NbN (P-6m2), Ta on Nb's site
functional: optB86b-vdW on r²SCAN geometries
remark: not checked against measurements
solution energy (against bulk Ta and bulk Nb): -0.02 eV

rhodium silicide (Pnma, No. 62), lithium diffusion by exchange with a vacancy, at a Si lattice site with a paired Si vacancy, cell axes ordered b < a < c
functional: optB86b-vdW on r²SCAN geometries
remark: the same calculation in r2SCAN missed its lab check
activation energy of diffusion at a fixed vacancy concentration: 0.53 eV

C (Fd-3m), Ge on C's site next to O on C's site, charge -1, spin 1/2, about C1 symmetry, nucleus: O with 1 C at 1.31 Å and 1 Ge at 1.71 Å, part of the defect, 1.88 Å from the atom with the most spin
functional: r²SCAN on HSE06 geometries
remark: in a test radical the isotropic part was over 25% off the all-electron value
isotropic ¹⁷O hyperfine coupling a: -212 MHz
axial ¹⁷O hyperfine coupling b (A∥ = a + 2b): -11.2 MHz

α-alumina, interstitial aluminum, charge -1, C1 symmetry, atom: the defect's Al, with 3 O and 2 Al as neighbours
functional: r2SCAN
remark: the structure may be metastable in r2SCAN
on-site force constant (stiffest axis, with all other atoms held): 27.9 eV/Å²
on-site force constant (middle axis, with all other atoms held): 20.4 eV/Å²
on-site force constant (softest axis, with all other atoms held): 18.1 eV/Å²

C2H5 adsorbed on the (110) face of molybdenum with an existing adlayer of 2.3 acac/nm², 1.75 nm² cell, acac: acetylacetonate
functional: optB88-vdW//rev-vdW-DF2
remark: the same calculation in rev-vdW-DF2 missed its lab check on clean surfaces; the layer has a lower arrangement that the search missed
formation energy (against CH4(g) and H2(g)): 0.87 eV

gas-phase reaction CHCCHCCO → CHCCCCO + H
functional: ωB97M(2)//PBE0-D3(BJ)
reaction enthalpy at 298 K: 347.8 kJ/mol

Ge on In's site with added H near the interface of amorphous HfO2 on amorphous In2O3, 3.1 Å into the amorphous In2O3 from interface 1
functional: HSE06
remark: one site in one model; includes a wider rearrangement of the stack; its depth differs with its charge; not checked against measurements
binding energy (positive if bound) relative to a free H atom (Fermi level at the VBM of amorphous In2O3): 5.55 eV
binding energy (positive if bound) relative to a free H atom (Fermi level at mid-gap of amorphous In2O3): 4.53 eV

P solute at the fcc Cu Σ7 (321)[-111] STGB, with 1.05 solute atoms per square nanometre
functional: PBEsol
remark: the same calculation in r2SCAN missed its lab check
segregation energy from its most stable site in bulk Cu (negative if bound) (most stable site): -0.85 eV

excess B atom in non-crystalline Cu50Zr50, initially placed in the largest voids and relaxed, averaged over sites
functional: RPBE on r²SCAN geometries
remark: not checked against measurements; a learned potential made the glass
solution energy (against bulk B): -0.65 eV
solution energy at the easiest hop's saddle (against bulk B): 0.15 eV

wurtzite AlN (P63mc), B on Al's site next to Sc on Al's site, in its lowest form at each charge
functional: HSE06
remark: not checked against measurements
change in formation energy at a hydrostatic volume change of -1.5% (charge +1, Fermi level at the valence band top): 51 meV
change in formation energy at a hydrostatic volume change of +1.5% (charge +1, Fermi level at the valence band top): -53 meV
change in formation energy at -2% biaxial strain in the (001) plane (charge +1, Fermi level at the valence band top): 4 meV
change in formation energy at +2% biaxial strain in the (001) plane (charge +1, Fermi level at the valence band top): -72 meV
change in formation energy at -1% strain under uniaxial stress along [100] in the most favourable orientation (charge +1, Fermi level at the valence band top): -71 meV
change in formation energy at +1% strain under uniaxial stress along [100] in the most favourable orientation (charge +1, Fermi level at the valence band top): -46 meV

activated complex in the gas-phase protolytic reaction between GeH2I2 and HI that yields GeHI3 and H2, on the singlet surface
functional: ωB97X-D3(BJ)
H-H distance (forming bond): 0.89 Å
H-H Mayer bond order (forming bond): 0.49

reaction SiI* → I* + Si* on Si/Ti-terminated Ti5Si3(0001)
functional: harmonic transition-state theory on rev-vdW-DF2
remark: this method missed its lab check on barriers; the program warned about an electronic state; the saddle is mainly another motion than the bond's breaking
log10 of the forward rate constant in s⁻¹ (200 °C): 6.6
log10 of the forward rate constant in s⁻¹ (300 °C): 7.6
log10 of the forward rate constant in s⁻¹ (400 °C): 8.3
log10 of the backward rate constant in s⁻¹ (300 °C, per site at unit coverages): -3.9

bare Ru(0001), O atom (bonded to C and Si) of intact adsorbed Si(nPr)(OMe)3, coverage 0.63 per nm²
functional: PBEsol ΔSCF on r²SCAN+rVV10 geometries
remark: its lab check passed, but had no case like this
core-level O 1s binding energy (from the Fermi level, calibrated to one measured line): 533.04 eV

HCOOH adsorbed on the (111) face of iridium with an existing adlayer of 3.1 acac/nm², 1.61 nm² cell, acac: acetylacetonate
functional: optB88-vdW//rev-vdW-DF2
remark: the same calculation in rev-vdW-DF2 missed its lab check on clean surfaces; the layer rearranges into a lower form than its reference; the layer has a lower arrangement that the search missed; the search may have missed a lower arrangement of the layer
adsorption energy (negative if bound): -0.74 eV

Ta4N3 (I4/mmm, No. 139), platinum at an interstitial site, defect rock salt, vacancies ordered
functional: r2SCAN
Bader charge of Pt: -1.48 e
magnetic moment of Pt: 0 μB
relaxation volume: 18.2 Å³
shortest Pt-Ta distance: 2.40 Å
shortest Pt-N distance: 3.08 Å

amorphous In-Ga-Zn oxide (In:Ga:Zn = 3:2:1), H atom (neighbours Zn at 1.53 Å (which has 3 O), Ga at 2.00 Å (3 O); nearest O at 2.44 and 2.62 Å) at an O vacancy holding two H (charge 0; as two H on metals; the missing O was bonded to 1 In, 1 Ga and 1 Zn; nearest metals Ga at 1.8 Å, Zn at 1.9 Å, In at 2.2 Å, Ga at 3.2 Å and Ga at 3.5 Å)
functional: HSE06 on r²SCAN geometries
remark: such values missed their lab check, which had only other elements; a learned potential made the glass
quadrupole coupling C_Q of ²H: 0.080 MHz
field-gradient asymmetry η: 0.20

excess Rh atom in non-crystalline Ta3N5, in charge state +3, EF = (E_VBM + E_CBM)/2, averaged over the most favourable site per cell
functional: HSE06 on r²SCAN geometries
remark: not checked against measurements; a learned potential made the glass
solution energy (against a free Rh atom): -5.54 eV

(101)-oriented alpha-cristobalite SiO2 with 4.9 Q3 Si-OH surface sites per nm², band of the Si-O stretch of OH bonded to Si (mixed with the bend of OH bonded to Si; motion of the slab's own bonds; 8 modes per cell) at the reacting site before the step O-H* + HfBr4 → O-HfBr3* + HBr, A_cell = 1.6 nm²
functional: r²SCAN+rVV10
remark: such values missed their lab check in r2SCAN+rVV10
harmonic wavenumber of the band's lowest mode: 890 cm-1
harmonic wavenumber of the band's highest mode: 957 cm-1
harmonic wavenumber (as seen by a field normal to the surface): 926 cm-1
harmonic wavenumber (as seen by a field parallel to the surface): 914 cm-1

the aqueous cleavage of the Si-N bond of Si(OSi(OH)3)(OH)2-NHSiH3 (a cluster model of nitride with silica on it) by HO2⁻ (keeping its O-O bond), 3 further explicit waters, etchant at 1 mol/L, associative path
functional: PBE0-D3(BJ)/SMD//B3LYP-D4
remark: this method missed its lab check
Gibbs energy of the product complex relative to the separated reactants (25 °C): -38.7 kJ/mol

gaseous Si(vinyl)Cl2, name: dichloro(vinyl)silicon
functional: binary-encounter-Bethe (BEB) theory on G0W0 levels//ωB97X-D3(BJ)
remark: not checked against measurements
electron-impact ionization rate coefficient (Maxwellian electrons, kT = 2 eV): 4.1e-16 m³/s
electron-impact ionization rate coefficient (Maxwellian electrons, kT = 3 eV): 3.3e-15 m³/s
electron-impact ionization rate coefficient (Maxwellian electrons, kT = 5 eV): 2.1e-14 m³/s
electron-impact ionization rate coefficient (Maxwellian electrons, kT = 10 eV): 1.1e-13 m³/s

Ta(NtBu)(NEt2)3 adsorbed on bare In0.5Ga0.5As(110), molecularly adsorbed at 0.51 per nm²
functional: HSE06-D3//r²SCAN+rVV10
remark: the same calculation in r2SCAN+rVV10 missed its lab check; the alloy is an ordered stand-in
adsorption energy (negative if bound): -1.82 eV

CO adsorbed on Al-terminated RuAl(100) precovered with 11.2 CO per nm², 1.07 nm² cell
functional: r²SCAN+rVV10//rev-vdW-DF2
remark: the same calculation in rev-vdW-DF2 missed its lab check on clean surfaces
adsorption energy (negative if bound): -0.08 eV

vacant O site near the interface of (001)-oriented monoclinic HfO2 on amorphous SiO2, 6.0 Å into the amorphous SiO2 from interface 1, total charge 0, reaction: Si-Si + HCl → Si-Cl + H-Si
functional: HSE06 + transition-state theory with a kT/h prefactor
remark: one path at one site in one model; not checked against measurements
log10 of the zero-point-corrected reverse rate per second (at 125 °C): -10.4
log10 of the zero-point-corrected reverse rate per second (at 400 °C): -0.7

Pd2Si (P-62m), Au migration by the interstitial mechanism
functional: RPBE on r²SCAN geometries
remark: not checked against measurements; the whole cell distorts, so it may depend on the cell's size
migration barrier (within the (001) plane): 3.07 eV
upper bound on the migration barrier (in all three dimensions): 3.18 eV
solution energy at the highest saddle (against bulk Au): 3.69 eV

the reaction WBr5(g) + 5/2 chd(g) → W(s) + 5/2 C6H6(g) + 5 HBr(g), chd: 1,3-cyclohexadiene
functional: ωB97M(2) with measured sublimation enthalpies
remark: the same calculation in ωB97M-V missed its lab check
reaction enthalpy at 298 K: 0.03 eV

monoclinic zirconia, nitrogen at an interstitial site, total magnetic moment 1 μB for q = -2 and 0 μB for q = -3
functional: r²SCAN + one-dimensional multiphonon theory with HSE06 coupling
remark: one charge is never the lowest (negative U); the carrier changes its orbital on the way; the host also self-traps holes; from an extrapolated curve; other routes probably dominate; such values missed their lab check badly, and real capture can be far faster
direct multiphonon capture cross-section at 300 K (hole capture at charge -3): 3.5e-15 cm²

Y–O bond cleavage in Y(OH)2(H2O)-OY(OH)2(H2O) (a cluster model of Y2O3) by HF2⁻ in aqueous solution, 3 additional explicit water molecules, 1 M etchant, pathway in which the metal first binds the incoming group
functional: ωB97M-V/C-PCM//B3LYP-D4
remark: this method missed its lab check; includes the metal's uptake of water; the metal may hold too few waters; forms with a further bridge, which can be much lower, were left out
Gibbs energy of the product complex relative to the separated reactants (25 °C): -177.8 kJ/mol

a Si dangling bond (backed by two Si and one Ge) with added SH near the interface of HfO2/SiO2 on Si0.75Ge0.25(001) strained to Si, 0.5 Å into the Si0.75Ge0.25 from interface 1, the upper (001) face of Si0.75Ge0.25 against SiO2
functional: r2SCAN
remark: one site in one model; its depth differs with its charge; this method missed its lab check
S-H bond length (charge state 0): 1.342 Å
harmonic S-H stretch wavenumber (charge state 0): 2692 cm-1
anharmonic S-H stretch wavenumber (charge state 0): 2599 cm-1
harmonic S-D stretch wavenumber (charge state 0): 1933 cm-1
anharmonic S-D stretch wavenumber (charge state 0): 1885 cm-1

MgO (Fm-3m), Ga on Mg's site next to Ti on Mg's site, in its lowest form at each charge
functional: HSE06
remark: the supercell may bias an open shell's anisotropy; not checked against measurements
lowest principal value of the elastic dipole (positive if it expands the crystal) (charge -1, Fermi level at the valence band top): 12.1 eV
middle principal value of the elastic dipole (positive if it expands the crystal) (charge -1, Fermi level at the valence band top): 18.5 eV
highest principal value of the elastic dipole (positive if it expands the crystal) (charge -1, Fermi level at the valence band top): 20.7 eV

the aqueous equilibrium [TiO(C3H4O4)(H2O)4]²⁺ ⇌ [TiO(C3H3O4)(H2O)3]⁺ + H2O + H⁺, ligand, in any protonation state: malonate
functional: ωB97M-V/C-PCM//B3LYP-D4 with no outer waters and a literature proton hydration energy
remark: the same calculation in ωB97M-V/SMD missed its lab check
pKa at 25 °C: -12.4

gallium nitride, chlorine substituting for nitrogen, charge state +2
functional: PBEsol (partly with r²SCAN force constants) + T-matrix
remark: not checked against measurements; the defect's scattering is probably a little low; a charged defect's resonance can depend on the cell's size
lowest resonant phonon-scattering frequency (sharp or broad, from the scattering phase shifts): 3.2 THz

the aqueous cleavage of the Si-Cl bond of Si(SiH3)3-Cl (a cluster model of silicon after a halogen's etch) by F⁻, 6 further explicit waters, etchant at 1 mol/L, associative path
functional: B3LYP-D4/C-PCM
remark: this method missed its lab check; rough, as its top isn't a saddle
Gibbs energy rise at 25 °C (between the two points that set ωB97M-V's barrier): 33.6 kJ/mol